DFT results

* orthorhombic MgBa2Se3 (space group Immm, no. 71): DFT (LDA) (remark: doubtful: it includes the strain energy of another functional's geometry) E_form -1.67 eV/atom
* trigonal Cs6Te2SeS (space group P3, no. 143), constrained to the Fr6Te2SeS lattice: DFT-r2SCAN lowest ω_opt(Γ) (< 0 if imaginary) 36.84 cm⁻¹, mean clamped-ion dielectric constant 3.560, n_avg (long-wavelength limit, mean over directions) 1.887, signed birefringence (n_ε − n_ω) 0.028
* tetragonal Tl3AgP2Se2 (space group P-4m2, no. 115), constrained to the AgIn3P2Se2 lattice: DFT-HSE06 (remark: doubtful: the run may have ended in a false, metastable or unconverged electronic or spin state) calculated direct gap E_g,dir 0.161 eV
* LiLa2CuO2S2 (space group P-4m2): PBEsol+D3 lowest ω_opt(Γ) (< 0 if imaginary) 84.47 cm⁻¹
* trigonal TiSi5C6 (space group P3m1, no. 156): rev-vdW-DF2 electron band mass 0.51 m0
* CuTl3P2Te2 (space group P-4m2): DFT-HSE06 (remark: doubtful: the k-points may have missed a band edge, or a crossing of bands) calculated direct gap E_g,dir 0.183 eV
* Rb2PdOSe (space group Imm2), +3.6% shear strain between [010] and [001]: DFT-r2SCAN (remark: without LO-TO splitting) maximum zone-center phonon frequency (no LO-TO splitting) 417 cm⁻¹
* tetragonal Sc2CS (space group I-42d, no. 122): DFT-r2SCAN (remark: without LO-TO splitting) maximum zone-center phonon frequency (no LO-TO splitting) 629 cm⁻¹